DFT results

crystal & case & theory & remark & result \\
\hline
hydrogen-terminated silicon (110) with one hydrogen atom on every surface atom & band of the Si-H stretch of SiH bonded to three Si (4 modes per cell) at the reacting site after the step Si-H* + MoO2Cl2 → Si-MoO2Cl* + HCl, 1.3 nm² per periodic cell & DFT-PBEsol & not checked against measurements; a dipole slope is far from the other methods'; the product may have lower forms; rough, from few k-points & total in-plane IR intensity per cell (both components added) 89 km/mol \\
Q³ α-cristobalite SiO$_2$(101) surface (4.9 SiOH nm⁻²) & band of the bend of OH bonded to Si (mixed with the bend of CH bonded to two C and Ru; 2 modes per cell) at the reacting site after the step O-H* + Ru(EtCp)(dmpd) → O-Ru(EtCp)* + Hdmpd (dmpd = 2,4-dimethylpentadienyl), 1.6 nm² per periodic cell & rev-vdW-DF2 & not checked against measurements; the product may have lower forms & IR band intensity per simulation cell (electric field along the surface normal) 28 km/mol \\